alpha-CF4 [C2/c], at 4 GPa
functional: HSE06+D3
electron effective mass m*: 0.63 m_0

RaCaScNbO6 [F-43m]
functional: HSE
remark: doubtful
electron effective mass m*: 0.63 m_0

CO2-III, +2.4% strain applied along the [100] axis
functional: HSE06+D3
electron effective mass m*: 0.71 m_0

AlAsSSe3 [P1]
functional: GGA-PBEsol
electron effective mass m*: 0.48 m_0

La3TiO4Cl5 [Pnma], -2% biaxial strain in the (100) plane
functional: r²SCAN
electron effective mass m*: 2.30 m_0

WAlO4 [C2/m], -1.2% biaxial strain in the (001) plane
functional: GGA-PBEsol
remark: doubtful
electron effective mass m*: 3.15 m_0

triclinic C51H33Cl3O4S4 [P1], pressure: 2 GPa
functional: DFT-LDA
electron effective mass m*: 4.93 m_0

CsK5P2 [P3m1]
functional: r²SCAN
electron effective mass m*: 0.19 m_0

orthorhombic LiSiNO [Pmmn]
functional: r²SCAN
electron effective mass m*: 0.54 m_0

tetragonal SnCl2F [I4/mmm]
functional: TASK
electron effective mass m*: 0.33 m_0

monoclinic C14H18Ag2Cl4N2 [C2/m], +1.5% biaxial strain parallel to (001)
functional: r²SCAN+D3(BJ)
remark: doubtful
electron effective mass m*: 1.30 m_0

hexagonal KCdCO3H [P-6m2], using the KCdCO3F cell parameters
functional: DFT-LDA
electron effective mass m*: 0.32 m_0